Computed values

BaSc2S2Se2 (space group Cccm) | DFT-PBEsol | computed E_g 2.06 eV
Cd2Hg3STe4 (space group Cm), -2.4% uniaxial strain along [010], other dimensions held | PET-MAD-S 1.6+D3(BJ) (machine-learned potential) (remark: without LO-TO splitting) | highest optical phonon frequency at Γ 264 cm⁻¹